Computed values

* Co4AlNiPt4 (space group Cmmm, orthorhombic): r2SCAN+rVV10 (remark: doubtful: the cell and its end members may not have kept one structure) energy of mixing ΔE_mix (reference states: Pt4NiAl5 and Pt4NiCo5, both in space group Cmmm) -5.295 meV/atom